Simulation summary

compound  system  functional  remark  result
a bilayer of GaSe-type Ga2SSe (S-Ga-Ga-Se from the bottom) on GaS midway between AbbA BaaB and AbbA CbbC stacking  sites lettered from the bottom, anions in capitals, strained to a common lattice  optB86b-vdW  not checked against measurements; sensitive to the choice of valence shells  energy relative to AbbA BaaB stacking 13.20 meV per unit cell; perpendicular distance between facing atomic planes of neighbouring layers 3.231 Å
a bilayer of GaSe-type Ga2SeTe (Se-Ga-Ga-Te from the bottom) in AbbA AccA stacking  sites lettered from the bottom, anions in capitals  rev-vdW-DF2  not checked against measurements; sensitive to the choice of valence shells  energy relative to AbbA BaaB stacking 74.38 meV per unit cell; perpendicular distance between facing atomic planes of neighbouring layers 4.026 Å
antiparallel bilayer of GaSe-type AlTe with its upper layer shifted 7/12 of the cell's long diagonal from AbbA AccA stacking  sites lettered from the bottom, anions in capitals, AbbA BaaB is at 1/3  r2SCAN+rVV10  not checked against measurements  energy relative to AbbA BaaB stacking 11.54 meV per unit cell; perpendicular distance between facing atomic planes of neighbouring layers 3.675 Å
a bilayer of GaSe-type Ga2SSe (Se-Ga-Ga-S from the bottom) on GaSe in AbbA AccA stacking  sites lettered from the bottom, anions in capitals, strained to a common lattice  DFT-LDA  not checked against measurements  energy relative to AbbA BaaB stacking 54.55 meV per unit cell; perpendicular distance between facing atomic planes of neighbouring layers 3.822 Å; electrostatic potential difference (vacuum above minus vacuum below) -222.5 mV
bilayer of GaSe-type Ga2SSe (Se-Ga-Ga-S from the bottom) on GaSe-type Ga2SSe (S-Ga-Ga-Se from the bottom) with its upper layer shifted 7/12 of the cell's long diagonal from AbbA AccA stacking  sites lettered from the bottom, anions in capitals, AbbA BaaB is at 1/3  r2SCAN+rVV10  not checked against measurements  energy relative to AbbA BaaB stacking 11.02 meV per unit cell; perpendicular distance between facing atomic planes of neighbouring layers 3.412 Å
a bilayer of GaSe-type In2SSe (Se-In-In-S from the bottom) on GaSe-type In2SSe (S-In-In-Se from the bottom) in AbbA CbbC stacking  sites lettered from the bottom, anions in capitals  DFT-LDA  not checked against measurements  energy relative to AbbA BaaB stacking -0.74 meV per unit cell; perpendicular distance between facing atomic planes of neighbouring layers 2.855 Å; interlayer shear mode of rigid layers 15.4 cm⁻¹; wavenumber of the rigid-layer breathing mode 24.5 cm⁻¹
bilayer of GaSe-type In2SeTe (Te-In-In-Se from the bottom) on GaSe-type In2SeTe (Se-In-In-Te from the bottom) in AbbA AccA stacking  sites lettered from the bottom, anions in capitals  optB86b-vdW  not checked against measurements; sensitive to the choice of valence shells  energy relative to AbbA BaaB stacking 100.55 meV per unit cell; perpendicular distance between facing atomic planes of neighbouring layers 4.082 Å
an antiparallel bilayer of GaSe-type AlSe in AbbA CbbC stacking  sites lettered from the bottom, anions in capitals  r2SCAN+rVV10  not checked against measurements  energy relative to AbbA BaaB stacking 2.72 meV per unit cell